Calculated properties

Experimentally, HfV2 (Fd-3m) has a density of 9.3 g/cm³ (Laves C15) and a = 7.386 Å (cubic). Calculations on C15 HfV2 with r2SCAN yield a ρ_calc of 9.612 g/cm³, a mean distance to the closest neighbouring atom of 2.726 Å, an a-axis length of 7.291 Å and a Hf–neighbour distance averaged over the 16 closest atoms of 3.056 Å.
Calculations on In2AlGaSb4 (space group Pm) (1 + 1 superlattice) with PBEsol yield an atomic volume of 32 A^3/atom.
Measurements on Si0.5Ge0.5 (alloy, amorphous) find an optical gap of 1.45 eV (film, hydrogenated a-Si,Ge:H, about 50 at.% Ge, glow discharge, Tauc plot). With LDA, we obtain for Ge1 Si1 (space group P-6m2, #187) a theoretical band gap Eg of 0.4 eV.
Calculations on a two-dimensional structure of Bi1 Sb1 Se1 Te2 with PBE+D3(BJ) yield a theoretical band gap Eg of 0.8 eV.
Calculations on Al1 La1 Lu1 O6 Y1 (space group R3, #146) (2/2 SL) with r2SCAN yield a ρ_calc of 6.543 g/cm³, a mean distance to the closest neighbouring atom of 2.056 Å, an a-axis length of 5.599 Å, a cell length c of 29.49 Å, an Y–neighbour distance averaged over the 6 closest atoms of 2.273 Å and a Lu–neighbour distance averaged over the 6 closest atoms of 2.242 Å.
Calculations on C1 Ge1 Pb2 (space group R3m, #160) with r2SCAN yield an electronic density of states near the Fermi level (within about 0.4 eV) of 0.244 states/eV per atom.
With WC, we obtain for a two-dimensional structure of Te2 V1 a magnetization M of 0.3 Bohr magnetons per atom.
With r2SCAN, we obtain for Ag2 As1 K4 P1 (space group Amm2, #38) (1/1 SL) an atomic volume of 29 A^3/atom.
Calculations on Cd2 Se1 Te3 Zn2 (space group Pmm2, #25) with PET-OMat-S (machine-learned potential) yield a K0 of 40 GPa.
Calculations on Pt2NiPdSi2 (space group P-4m2) (2 + 2 superlattice) with MACE-MPA-0 (machine-learned potential) yield an atomic volume of 15 A^3/atom.
With r2SCAN, we obtain for a two-dimensional structure of Nb1 O1 S1 (bilayer, 180° twist, O above a hollow site) an electronic density of states near the Fermi level (within about 0.2 eV) of 1.190 states/eV per atom.
With r2SCAN, we obtain for IrNi2Cu3 (space group P3m1) (remark: doubtful: it includes the strain energy of another functional's geometry) a ΔEf of 0.1 eV/atom.
With rev-vdW-DF2, we obtain for a two-dimensional structure of Ga1 In1 S2 (180°-twisted bilayer, S-on-In stacking) (remark: doubtful) an EA of 5.2 eV.
Calculations on Fe2Co2PdPtNi2 (space group R3m) (1 + 1 superlattice) with r2SCAN (remark: doubtful: it includes the strain energy of another functional's geometry) yield a ΔEf of 0.0 eV/atom.
Calculations on a sheet of Ga2SeS (two layers, turned 180°, S over Se) with HSE06@PBE (remark: doubtful) yield an IP of 6.0 eV.
With PBEsol+D3(BJ), we obtain for a sheet of InGaSe2 (two layers, turned 180°, Se over a hollow) (remark: doubtful) an IP of 5.2 eV.